Simulation summary

Task: estimate the r2SCAN+rVV10 result for the reaction HfCl4 → HfCl3* + Cl* at a full inhibitor layer of acetylacetone (enol) (bound by Hacac → C5H7O2* + ½ H2; 2.7 per nm²), less one molecule per cell, on bare Co(0001) (1.47 nm² cell) (remark: not checked against measurements; from a constrained structure, not a true saddle).
Answer: transition-state energy (relative to the separated reactants) -1.88 eV, activation barrier (from the adsorbed state) 0.56 eV and shift of the transition-state energy by the inhibitor (inhibited less uninhibited surface, each at its best site) 0.18 eV

Q: What does harmonic transition-state theory on rev-vdW-DF2 give for the elementary step Al(CH2CHCH2)(CH3)2* → Al(CH3)2* + CH2CHCH2* on CoAl(110) with mixed Al/Co termination (remark: this method missed its lab check on barriers; only an estimate, as no saddle converged)?
A: The log10 of the backward rate constant in s⁻¹ (300 °C, per site at unit coverages) is 11.5 and the log10 of the reaction probability per collision from the gas (300 °C) is 0.0.

Task: estimate the r²SCAN result for the N-N pair (N_i–N_i) in 4H-SiC (4H polytype, charge -2, Cs symmetry, local vibrational mode: the 5th highest of 6 found about its light atoms, in a phonon gap) (remark: its lab check passed, but had no case like this; further local modes may be missing).
Answer: isotope shift of the harmonic wavenumber (¹⁵N in place of ¹⁴N at both of the defect's N) -5.1 cm-1

Q: What does r²SCAN give for an O atom (bonded to 1 In, 1 Ga and 1 Zn; 2.94 Å from the defect) at interstitial H (charge -1; as H on metal; nearest metals Zn at 1.7 Å, In at 1.9 Å, Ga at 2.9 Å, Zn at 3.4 Å and Zn at 3.5 Å) in amorphous In-Ga-Zn-O (In:Ga:Zn = 1:1:2) (remark: not checked against measurements; a learned potential made the glass; usually not the lowest form at this charge; without the cell's charged background, about 0.2 eV higher per unit of positive charge; with the core hole its sign may differ)?
A: The initial-state O 1s binding-energy shift (relative to its element's mean in the defect-free film) is -0.13 eV and the initial-state O 1s binding-energy shift (relative to the same atom without the defect) is 0.24 eV.